Computed values

Crystal; Symmetry; Case; Functional; Remark; IP [eV]
CsRbAuP; Ama2; (010) surface, 19.0 Å film; r2SCAN meta-GGA; -; 1.95
Cu2GeS2Te; Imm2; (100) surface, 3.9 Å film; GGA-PBEsol; -; 4.78
Ge1 Mg2 O8 Si2(001) surface; C2/m; film 22.9 angstroms in thickness; MS1; -; 6.72
F4 Hg1 Na2(001) surface; C2/m; film 15.3 angstroms in thickness; HSEsol; -; 7.84
Ga1 In1 S1 Te1; -; neutral Te vacancy in a sheet, 36 atoms/cell; HSE06 hybrid DFT; doubtful; 6.12
Al2 In3 Sb5(100) surface; Imm2; film 9.0 angstroms in thickness; r2SCAN+D3(BJ)-ATM; -; 4.92
Ge2 Sc2 Se5(010) surface; Cm; film 10.9 angstroms in thickness; r2SCAN meta-GGA; -; 5.28
MnPt3O8; R-3m; sheet, 1 layer; GAM; not the ground state; 7.13
HfSn2S2Se4; -; neutral Se vacancy (next to 2 Hf and 1 Sn) in a sheet, 27-atom cell; HISS; doubtful; 6.50
F6 Re1 Sr1(110) surface; Fm-3m; film 9.2 angstroms in thickness; r2SCAN+rVV10; -; 4.59
Zn2Ge3O8; -; (100) film, about 10 Å thick (on the ordered crystal's own axes); r2SCAN meta-GGA; -; 6.73
Sr2TeH2; I4/mmm; (100) surface, 12.3 Å film; optB88-vdW; -; 2.07
rhenium ditelluride; -; freestanding sheet; HSE06 hybrid DFT; -; 5.05
P; -; sheet; HISS; -; 5.71
IrSiTe; P21/c; (010) surface, 6.3 Å film; GGA-PBEsol; -; 4.85
Rb2 Se5(010) surface; C2/m; film 21.2 angstroms in thickness; HSE12; -; 4.82